At the PBE+SOC level, GaAlP₂ in Pmc2₁, #26 (applied [010]–[001] shear of +3.38%) shows an effective mass of electrons of 0.32 m_e.
At the MACE-MPA-0 (machine-learned potential) level, InGaSe3 in R32 shows a volume of 24.3 A^3/atom.
At the GLLB-SC level, ZrPtS₄ in P2/m, #10 (in the TiPtS₄ lattice) shows a calculated band-gap energy of 0.71 eV.
At the GGA-PBEsol level, YAl7N8 in P4/mmm (remark: doubtful: the gap is so narrow that the bands may be inverted) shows a harmonic mean of the directional hole effective masses of 0.614 m_e.